Simulation summary

rev-vdW-DF2 run on Ge2NBr (No. 31) finished: formation energy from the elements = -0.19 eV per atom
DFT-PBE run on In4Ga2SbAs5 (No. 5) (remark: doubtful: it includes the strain energy of another functional's geometry) finished: formation energy from the elements = -0.23 eV per atom
DFT-PBEsol run on Pb2HfZrO6 (No. 225) finished: formation energy from the elements = -2.51 eV per atom
r2SCAN+D3(BJ) run on Cd6SSe5 (No. 146) finished: formation energy from the elements = -0.75 eV per atom
PET-MAD-S 1.6 (machine-learned potential) run on Al4AsSb3 (No. 38) finished: formation energy from the elements = -0.32 eV per atom
DFT-PBE run on HfWO4 (No. 123) (remark: doubtful: it includes the strain energy of another functional's geometry) finished: formation energy from the elements = -2.39 eV per atom
DFT-PBE run on InAlN2 (No. 156) finished: formation energy from the elements = -0.53 eV per atom
AM05 run on La2RuAlO6 (No. 87) (remark: doubtful: it includes the strain energy of another functional's geometry) finished: formation energy from the elements = -2.71 eV per atom
DFT-PBEsol run on BaSrTi2O6 (No. 25) finished: formation energy from the elements = -3.25 eV per atom
SCAN run on PbNbAsO6 (P312) finished: formation energy from the elements = -1.93 eV per atom
DFT-PBE run on Ag3In4Sn (No. 6) finished: formation energy from the elements = 0.03 eV per atom
DFT-PBEsol run on HfZrTi2Si4 (No. 25) finished: formation energy from the elements = -0.61 eV per atom